Calculated properties

Q: What does DFT-r2SCAN give for Y2Sc5 intermetallic (No. 12)?
A: The volume is 27.7 Å^3/atom.

Q: What does r²SCAN+rVV10 give for calcium actinium uranium sulfide (Ca2AcUS6) (No. 146)?
A: The volume is 27.1 Å^3/atom.